Calculated properties

PBEsol on HSE06 geometries run on zinc-blende GaAs (F-43m), vacancy of As next to a vacancy of Ga, charge -1, spin 1/2, about Cs symmetry, nucleus: Ga with 4 As at 2.46 Å, 4.03 Å from the atom with the most spin, mean of 2 alike (remark: this charge is never the stable one) finished: local spin population from Voronoi analysis = 0.017 electrons
PBEsol on HSE06 geometries run on α-quartz SiO2 (P3_221, No. 154), gold at an interstitial site, charge +2, spin 1/2, about C2 symmetry, nucleus: Si with 4 O at 1.57 to 1.70 Å, 2.91 Å from the atom with the most spin, mean of 2 alike finished: local spin population from Voronoi analysis = 0.000 electrons
DD-PBE0 on HSE06 geometries run on beta-Si3N4 (P63/m), P on Si's site, charge -2, spin 1/2, about C1 symmetry, nucleus: Si with 4 N at 1.72 to 1.75 Å, 2.59 Å from the atom with the most spin (remark: this charge is never the stable one) finished: local spin population from Voronoi analysis = 0.042 electrons
DD-PBE0 on HSE06 geometries run on baddeleyite-type HfO2, fluorine-hydrogen pair (F(i)–H(i)), charge -1, spin 1/2, about C1 symmetry, nucleus: Hf with 7 O at 2.07 to 2.25 Å, 3.19 Å from the atom with the most spin (remark: this charge is never the stable one) finished: local spin population from Voronoi analysis = 0.158 electrons
r2SCAN on HSE06 geometries run on monoclinic InGaZnO4 (P2/m, No. 10), fluorine at an interstitial site, Ga and Zn ordered in rows, charge 0, spin 1/2, about Cs symmetry, nucleus: Zn with 4 O at 1.96 to 1.99 Å, 3.53 Å from the atom with the most spin, mean of 2 alike finished: local spin population from Voronoi analysis = 0.007 electrons
PBEsol on HSE06 geometries run on orthorhombic Si2N2O (Cmc2_1, No. 36), zinc on the silicon site, charge 0, spin 1, about C1 symmetry, nucleus: Si with 1 O at 1.61 Å and 3 N at 1.71 to 1.74 Å, 1.74 Å from the atom with the most spin finished: local spin population from Voronoi analysis = 0.004 electrons
r2SCAN on HSE06 geometries run on 4H-SiC, nitrogen-nitrogen pair (N(i)–N(i)), 4H polytype, charge -1, spin 1/2, about C1 symmetry, nucleus: C with 2 N at 1.38 to 1.40 Å and 2 Si at 1.84 to 1.86 Å, 1.38 Å from the atom with the most spin (remark: this charge is never the stable one) finished: local spin population from Voronoi analysis = 0.067 electrons
HSE06 run on monoclinic ZrO2, fluorine-hydrogen pair (F(O)–H(i)), charge +1, spin 1/2, on the O site with 3 Zr at a mean 2.09 Å, about C1 symmetry, nucleus: Zr with 7 O at 2.07 to 2.31 Å, 3.31 Å from the atom with the most spin (remark: this charge is never the stable one) finished: local spin population from Voronoi analysis = 0.053 electrons, PAW-sphere s spin population of the atom = 0.003 electrons, atomic d spin population ρ_d (PAW sphere) = 0.035 electrons
DD-PBE0 on HSE06 geometries run on Si-I, boron-nitrogen pair (B(Si)–N(Si)), charge -1, spin 1/2, about C3v symmetry, nucleus: Si with 4 Si at 2.35 to 2.36 Å, 3.42 Å from the atom with the most spin, mean of 3 alike (remark: sensitive to the k-mesh) finished: local spin population from Voronoi analysis = 0.029 electrons
r2SCAN on HSE06 geometries run on wurtzite AlN (P6_3mc, No. 186), carbon at an interstitial site, charge 0, spin 1, about Cs symmetry, nucleus: C with 1 N at 1.31 Å and 3 Al at 1.91 to 2.27 Å, part of the defect and with the most spin (remark: the ground state is unsure) finished: local spin population from Voronoi analysis = 0.801 electrons
DD-PBE0 on HSE06 geometries run on zincblende Si0.5Ge0.5, boron at an interstitial site, an ordered alloy, charge 0, spin 1/2, about Cs symmetry, nucleus: Si with 4 Ge at 2.32 to 2.41 Å, 2.32 Å from the atom with the most spin, mean of 2 alike (remark: this charge is never the stable one) finished: local spin population from Voronoi analysis = 0.036 electrons
r2SCAN on HSE06 geometries run on corundum (Al2O3), arsenic on the aluminum site, charge +1, spin 1/2, about C3 symmetry, nucleus: O with 3 Al at 1.89 to 2.02 Å and 1 As at 2.00 Å, 2.0 Å from the atom with the most spin, mean of 3 alike (remark: this charge is never the stable one) finished: local spin population from Voronoi analysis = 0.079 electrons
r2SCAN on HSE06 geometries run on anatase TiO2 (I4_1/amd, No. 141), copper on the titanium site, charge -2, spin 1/2, about C2v symmetry, nucleus: Ti with 6 O at 1.83 to 2.02 Å, 2.99 Å from the atom with the most spin, mean of 4 alike finished: local spin population from Voronoi analysis = -0.002 electrons
PBEsol on HSE06 geometries run on cubic In2O3, yttrium on the indium site, charge +1, spin 1/2, on the In site with 6 O at a mean 2.19 Å, about C2 symmetry, nucleus: Y with 6 O at 2.19 to 2.30 Å, part of the defect, 3.69 Å from the atom with the most spin finished: local spin population from Voronoi analysis = 0.000 electrons
DD-PBE0 on HSE06 geometries run on diamond-cubic Ge (Fd-3m, No. 227), germanium self-interstitial, at the measured lattice, charge +1, spin 1/2, about Cs symmetry, nucleus: Ge with 6 Ge at 2.47 to 2.88 Å, part of the defect, 2.49 Å from the atom with the most spin (remark: this charge is never the stable one) finished: local spin population from Voronoi analysis = 0.052 electrons
PBEsol on HSE06 geometries run on zincblende GaP, gallium self-interstitial, charge +2, spin 1/2, about Td symmetry, nucleus: P with 5 Ga at 2.41 to 2.46 Å, 2.41 Å from the atom with the most spin, mean of 4 alike finished: local spin population from Voronoi analysis = 0.041 electrons
PBEsol on HSE06 geometries run on wurtzite ZnO (P63mc), Cu on Zn's site next to a vacancy of Zn, charge -2, spin 1/2, about Cs symmetry, nucleus: Cu with 4 O at 1.82 to 2.08 Å, part of the defect and with the most spin finished: local spin population from Voronoi analysis = 0.552 electrons